First-principles data

TiSn3S7Te (#156) / vdW-DF3-opt2 / V/N 23.0 Å³ per atom
ordered Cd0.5Zn0.5Se0.75Te0.25 (#5), +1% (001) biaxial strain / evGW0@r2SCAN / theoretical bandgap 1.74 eV
ReMo2Te6 (#12) / r2SCAN (remark: doubtful: it includes the strain energy of another functional's geometry) / ΔH_f -0.07 eV atom⁻¹
C5H3BrN2O2 (#1), at 4 GPa / vdW-DF-cx (remark: doubtful) / orientationally averaged effective hole mass (harmonic average) 2.244 m0
VIr4Co3 (I4/mmm) / BLYP / theoretical bandgap 0.00 eV
TiNb3Co7Ag (#160) / PET-OMat-S (machine-learned potential) / bulk modulus 178 GPa
Mn2FeSn3 (#65) / HSE06 (remark: doubtful) / V/N 21.1 Å³ per atom
Ca2GeAs2 (#36) / PET-OMat-S (machine-learned potential) / ΔH_f -0.80 eV atom⁻¹
Hf3Zr2N4 (#12) / r2SCAN / density of states within about 0.2 eV of the Fermi energy 0.343 states/eV per atom
SrPb2SnTe4 (#123), shear strain of +1.5% between the [110] and [001] directions / PET-OMat-S (machine-learned potential) / E(ε) − E(0) 0.247 meV atom⁻¹ / stress in shear 0.150 GPa
Mg2Ge3ZnS6 (P2/m) / PET-OMAD-S (machine-learned potential) / bulk modulus 76 GPa
Cu6InSn (#187) / PET-OMAD-S (machine-learned potential) / wavenumber of the lowest-lying optical phonon at the Brillouin zone centre (negative if imaginary) 48.00 cm⁻¹
TaSb (P213), on the lattice of ScSb / rev-vdW-DF2 / density of states within about 0.2 eV of the Fermi energy 0.954 states/eV per atom
Nb4Mo2Si3Ge (Cm) / HISS (remark: doubtful: it includes the strain energy of another functional's geometry) / ΔE vs. Amm2 order 1.595 meV atom⁻¹
Sr6In2O (Fm-3m), -0.5% uniaxial strain along [111] / HSE06 / V/N 34.1 Å³ per atom
C3H5F5NNb (#33) / r2SCAN+D3(BJ) / calculated density 2.103 g/cm^3 / average nearest-neighbor distance 1.410 Å / a-axis lattice constant 10.99 Å / b-axis lattice constant 9.364 Å / cell parameter along the c axis 7.457 Å / average first-shell bond length around the F site 1.877 Å